| crystal | symmetry | method | n (λ = 589 nm, E at 36° to c) | refractive index at 589 nm for light polarized along b | index of refraction at 589 nm along a principal axis tilted 14° from a |
|---|---|---|---|---|---|
| K₂PbZn₂S₄ | C2/m | r2SCAN+rVV10 shifted to the HSE06 gap | 2.41 | 2.47 | 2.52 |